{"formula": "the reaction AlH(Me-amd)* → Al(Me-amd)* + H* on Al/Co-terminated CoAl(110)", "case": "Me-amd: N,N'-dimethylacetamidinate", "xc": "rev-vdW-DF2", "remark": "this method missed its lab check", "forward barrier E_a,fwd, referenced to the adsorbed reactant [eV]": 0.05}
{"formula": "CH2OH(ads) → CHOH(ads) + H(ads) on the W(110) surface", "xc": "r2SCAN+rVV10//rev-vdW-DF2", "remark": "the same calculation in rev-vdW-DF2 missed its lab check", "forward barrier E_a,fwd, referenced to the adsorbed reactant [eV]": 0.54}
{"formula": "Cl loss from adsorbed MoOCl4 to give MoOCl3* and Cl* on β-Mo2N(001) with Mo/N termination", "xc": "RPBE//rev-vdW-DF2", "remark": "it probably has a faster way to split", "forward barrier E_a,fwd, referenced to the adsorbed reactant [eV]": 0.10, "E_a,app (from the gas-phase reactant) [eV]": -4.24}
{"formula": "reaction Ru(tmm)(CO)3* → Ru(CO)3* + tmm* on Ru(0001) precovered with 10.1 O per nm²", "case": "1.59 nm² cell, tmm: trimethylenemethane", "xc": "optB88-vdW//rev-vdW-DF2", "remark": "the same calculation in rev-vdW-DF2 missed its lab check on clean surfaces' barriers; the barrier may be far too high, as the path may not begin at the reactant's lowest pose; DFT didn't follow the whole path", "forward barrier E_a,fwd, referenced to the adsorbed reactant [eV]": 1.66, "E_a,app (from the gas-phase reactant) [eV]": 0.22}
{"formula": "the reaction H2* → 2 H* on Rh(111) precovered with 6.0 I per nm²", "case": "1.01 nm² cell", "xc": "r2SCAN+rVV10//rev-vdW-DF2", "remark": "the same calculation in rev-vdW-DF2 missed its lab check on clean surfaces' barriers; the slab's lower magnetic state isn't used", "forward barrier E_a,fwd, referenced to the adsorbed reactant [eV]": 0.03, "reverse E_a relative to isolated adsorbed products [eV]": 0.40, "E_a,app (from the gas-phase reactant) [eV]": -0.43, "E_TS(covered) − E_TS(clean), both relative to the gas phase [eV]": 0.21}
{"formula": "reaction PhMe* → cyclo[C(CH2)CHCHCHCHCH]* + H* on Mo(110)", "xc": "rev-vdW-DF2", "remark": "this method missed its lab check", "forward barrier E_a,fwd, referenced to the adsorbed reactant [eV]": 0.24, "E_a,app (from the gas-phase reactant) [eV]": -2.34}
{"formula": "the reaction SiF3I* → SiF3* + I* on Ni/Si-terminated NiSi(111)", "xc": "rev-vdW-DF2", "remark": "this method missed its lab check", "forward barrier E_a,fwd, referenced to the adsorbed reactant [eV]": 0.33, "E_a,app (from the gas-phase reactant) [eV]": -0.07}
{"formula": "the reaction SiH3F* → SiH2F* + H* on Mo/Si-terminated tetragonal MoSi2(110)", "xc": "optB88-vdW//rev-vdW-DF2", "remark": "the same calculation in rev-vdW-DF2 missed its lab check; it probably has a faster way to split", "forward barrier E_a,fwd, referenced to the adsorbed reactant [eV]": 0.03, "E_a,app (from the gas-phase reactant) [eV]": -1.18}
{"formula": "dissociation of adsorbed SiClI3 into adsorbed SiI3 and an adsorbed Cl atom on Ni-terminated δ-Ni2Si(100) (axes b < a < c)", "xc": "optB88-vdW//rev-vdW-DF2", "remark": "the same calculation in rev-vdW-DF2 missed its lab check; DFT didn't follow the whole path", "forward barrier E_a,fwd, referenced to the adsorbed reactant [eV]": 0.12, "E_a,app (from the gas-phase reactant) [eV]": -1.81}
{"formula": "the reaction cyclo[CH(SiI3)CHCHCHCH]* → (Cp)* + SiI3* on Co/Si-terminated CoSi(100)", "xc": "optB88-vdW//rev-vdW-DF2", "remark": "the same calculation in rev-vdW-DF2 missed its lab check", "forward barrier E_a,fwd, referenced to the adsorbed reactant [eV]": 0.59, "E_a,app (from the gas-phase reactant) [eV]": -1.71}
{"formula": "SiHN(CH3)2* → N(CH3)2* + SiH* on Si-terminated PtSi(011) (b < a < c)", "xc": "r2SCAN+rVV10//rev-vdW-DF2", "remark": "the same calculation in rev-vdW-DF2 missed its lab check", "forward barrier E_a,fwd, referenced to the adsorbed reactant [eV]": 0.69}
{"formula": "dissociation of adsorbed MoO2Br into MoOBr* and O* on Si-terminated Mo3Si(110)", "xc": "RPBE//rev-vdW-DF2", "forward barrier E_a,fwd, referenced to the adsorbed reactant [eV]": 0.67}
{"formula": "the reaction Ti(N(CH3)2)(Cp)* → Ti(Cp)* + N(CH3)2* on Al-terminated Al3Ti(110)", "xc": "RPBE//rev-vdW-DF2", "remark": "the program warned about an electronic state", "forward barrier E_a,fwd, referenced to the adsorbed reactant [eV]": 0.70}
{"formula": "dissociation of adsorbed AlH3F into AlH2F* and H* on Al-terminated RuAl(100)", "xc": "rev-vdW-DF2", "remark": "this method missed its lab check", "forward barrier E_a,fwd, referenced to the adsorbed reactant [eV]": 0.99}
{"formula": "Cl transfer from adsorbed cyclo[CH(SiCl3)CHCHCHCH] to the Si-terminated RhSi(011) surface (MnP type, indexed with b < a < c) to form adsorbed cyclo[CH(SiCl2)CHCHCHCH]", "xc": "RPBE//rev-vdW-DF2", "forward barrier E_a,fwd, referenced to the adsorbed reactant [eV]": 1.37, "E_a,app (from the gas-phase reactant) [eV]": 0.90}
{"formula": "H atom transfer from adsorbed C2H6 to the Si-terminated C54-TiSi2(111) surface, leaving C2H5*", "xc": "r2SCAN+rVV10//rev-vdW-DF2", "remark": "the same calculation in rev-vdW-DF2 missed its lab check", "forward barrier E_a,fwd, referenced to the adsorbed reactant [eV]": 1.44, "E_a,app (from the gas-phase reactant) [eV]": 1.22}
{"formula": "reaction cod* → cyclo[CH2CH2CHCHCH2CHCHCH]* + H* on Cu(111)", "case": "cod: 1,5-cyclooctadiene", "xc": "r2SCAN+rVV10//rev-vdW-DF2", "remark": "the same calculation in rev-vdW-DF2 missed its lab check", "forward barrier E_a,fwd, referenced to the adsorbed reactant [eV]": 0.88, "E_a,app (from the gas-phase reactant) [eV]": -0.06}
{"formula": "reaction Sc(Me-amd)3* → Sc(Me-amd)2* + Me-amd* on Al/Sc-terminated Al3Sc(111)", "case": "Me-amd: N,N'-dimethylacetamidinate", "xc": "RPBE//rev-vdW-DF2", "remark": "the reactant is unbound in this method, so this means little", "forward barrier E_a,fwd, referenced to the adsorbed reactant [eV]": 0.14}
{"formula": "Cl elimination from adsorbed cyclo[CH(SiCl3)CHCHCHCH] to adsorbed cyclo[CH(SiCl2)CHCHCHCH] plus adsorbed Cl on the Si-terminated CoSi2(111) surface", "xc": "r2SCAN+rVV10//rev-vdW-DF2", "remark": "the same calculation in rev-vdW-DF2 missed its lab check", "forward barrier E_a,fwd, referenced to the adsorbed reactant [eV]": 1.27, "E_a,app (from the gas-phase reactant) [eV]": 0.39}
{"formula": "the reaction CNH* → CN* + H* on Si-terminated TaSi2(10-12)", "xc": "rev-vdW-DF2", "remark": "this method missed its lab check; the surface itself rearranges; the barrier may be far too high, as the path may not begin at the reactant's lowest pose", "forward barrier E_a,fwd, referenced to the adsorbed reactant [eV]": 1.34}
{"formula": "IrH(PF3)3* fragmentation step giving IrH(PF3)2* + PF3* on an Ir(111) slab", "xc": "optB88-vdW//rev-vdW-DF2", "remark": "the same calculation in rev-vdW-DF2 missed its lab check; the saddle is mainly another motion than the bond's breaking", "forward barrier E_a,fwd, referenced to the adsorbed reactant [eV]": 0.04}
{"formula": "reaction Al(acac)(CH3)* → Al(acac)* + CH3* on Co(0001)", "case": "acac: acetylacetonate", "xc": "rev-vdW-DF2", "remark": "this method missed its lab check", "forward barrier E_a,fwd, referenced to the adsorbed reactant [eV]": 0.97}
{"formula": "WO2F2* → WO2F* + F* on the Si-terminated tetragonal WSi2(112) surface", "xc": "RPBE//rev-vdW-DF2", "remark": "the barrier may be too low, as DFT didn't follow the whole path", "forward barrier E_a,fwd, referenced to the adsorbed reactant [eV]": 0.46, "E_a,app (from the gas-phase reactant) [eV]": -1.34}
{"formula": "loss of the CH3C(O)CHC(CH2)O ligand from Ni(CH3C(O)CHC(CH2)O)* to the Ni(111) surface, leaving Ni*", "xc": "RPBE//rev-vdW-DF2", "forward barrier E_a,fwd, referenced to the adsorbed reactant [eV]": 0.92}